{"compound": "Y3NiCu2Al3", "space_group": "P-62m", "method": "MACE-MPA-0 (machine-learned potential)", "bulk modulus B [GPa]": 77}
{"compound": "Ni-Al-Pb compound NiAl4Pb", "space_group": "P4/mmm, No. 123", "method": "DFT-HSE06", "bulk modulus B [GPa]": 67}
{"compound": "In2SrF4 (indium strontium fluoride)", "space_group": "I4/mmm, No. 139", "method": "DFT (LDA)", "bulk modulus B [GPa]": 40}
{"compound": "In3SnPb2Sb3 (indium tin lead antimonide)", "space_group": "R3, No. 146", "method": "DFT-PBEsol", "bulk modulus B [GPa]": 41}
{"compound": "LiVO3 (lithium vanadium oxide)", "space_group": "Cm, No. 8", "method": "DFT-PBEsol", "bulk modulus B [GPa]": 46}
{"compound": "InGaAl3P5 (indium gallium aluminum phosphide)", "space_group": "Imm2, No. 44", "method": "DFT-PBEsol", "bulk modulus B [GPa]": 82}
{"compound": "In4PSb3", "space_group": "Amm2", "method": "PET-OMAD-S (machine-learned potential)", "bulk modulus B [GPa]": 47}
{"compound": "GaTaO4 (gallium tantalum oxide)", "space_group": "Cmmm, No. 65", "method": "PET-MAD-S 1.6 (machine-learned potential)", "bulk modulus B [GPa]": 214}
{"compound": "NaTlS (sodium thallium sulfide)", "space_group": "P3m1, No. 156", "method": "PBEsol+D3(BJ)", "bulk modulus B [GPa]": 26}
{"compound": "W-Ta-Ru compound WTa2Ru5", "space_group": "Fmm2, No. 42", "method": "PET-OMAD-S (machine-learned potential)", "bulk modulus B [GPa]": 276}
{"compound": "Hf-Zr-Ti-Rh compound Hf6ZrTiRh4", "space_group": "I4mm, No. 107", "method": "PET-MAD-S 1.6 (machine-learned potential)", "bulk modulus B [GPa]": 128}
{"compound": "Ge4SSeTe2", "space_group": "R-3m, No. 166", "method": "DFT (LDA)", "bulk modulus B [GPa]": 64}
{"compound": "AgRhS2 (silver rhodium sulfide)", "space_group": "P-3m1, No. 164", "method": "PET-OMAD-S (machine-learned potential)", "bulk modulus B [GPa]": 105}
{"compound": "Ba2Ca2Au4As3P", "space_group": "Cm, No. 8", "method": "PET-OMAD-S (machine-learned potential)", "bulk modulus B [GPa]": 64}
{"compound": "Mg4SiGeO8", "space_group": "I-4", "method": "DFT-PBEsol", "bulk modulus B [GPa]": 44}
{"compound": "KCuTe (potassium copper telluride)", "space_group": "P6_3/mmc, No. 194", "method": "DFT-PBEsol", "bulk modulus B [GPa]": 33}
{"compound": "In2BiSbSe4Te2", "space_group": "Cm, No. 8", "method": "rVV10", "bulk modulus B [GPa]": 34}
{"compound": "Rh-Ru compound Rh2Ru", "space_group": "Immm, No. 71", "method": "DFT-r2SCAN", "bulk modulus B [GPa]": 303}
{"compound": "OsRuP4 (osmium ruthenium phosphide)", "space_group": "P2/m, No. 10", "method": "PET-MAD-S 1.6 (machine-learned potential)", "bulk modulus B [GPa]": 155}
{"compound": "HfTaCS", "space_group": "P-6m2, No. 187", "method": "PET-MAD-S 1.6 (machine-learned potential)", "bulk modulus B [GPa]": 183}
{"compound": "NaBeP (sodium beryllium phosphide)", "space_group": "P-6m2, No. 187", "method": "PET-OMAD-S (machine-learned potential)", "bulk modulus B [GPa]": 51}
{"compound": "Sn2PtS4Se2", "space_group": "C2/m", "method": "rVV10", "bulk modulus B [GPa]": 39}
{"compound": "Y2HfN3 (yttrium hafnium nitride)", "space_group": "P-3m1, No. 164", "method": "DFT-HSE06", "bulk modulus B [GPa]": 207}
{"compound": "CdZn3TeS3", "space_group": "Amm2, No. 38", "method": "Stillinger-Weber (force field)", "bulk modulus B [GPa]": 82}
{"compound": "Pb5S2Se2Te", "space_group": "R3m, No. 160", "method": "PET-OMat-S (machine-learned potential)", "bulk modulus B [GPa]": 45}
{"compound": "PbGeSi4", "space_group": "Imm2, No. 44", "method": "DFT-PBEsol", "bulk modulus B [GPa]": 71}
{"compound": "LiSb3O4I2", "space_group": "Amm2, No. 38", "method": "DFT-PBEsol", "bulk modulus B [GPa]": 46}
{"compound": "Sc2GaAl3N6 (scandium gallium aluminum nitride)", "space_group": "P3m1, No. 156", "method": "DFT-PBEsol", "bulk modulus B [GPa]": 236}
{"compound": "PbCdSTe", "space_group": "R3m, No. 160", "method": "DFT (LDA)", "bulk modulus B [GPa]": 31}
{"compound": "Zr4RhGe (zirconium rhodium germanide)", "space_group": "I422, No. 97", "method": "PET-OMAD-S (machine-learned potential)", "bulk modulus B [GPa]": 121}
{"compound": "In4Al3P4Sb3", "space_group": "R3m, No. 160", "method": "DFT-PBEsol", "bulk modulus B [GPa]": 59}
{"compound": "Ti4CSb2P", "space_group": "P-3m1, No. 164", "method": "PET-OMat-S (machine-learned potential)", "bulk modulus B [GPa]": 126}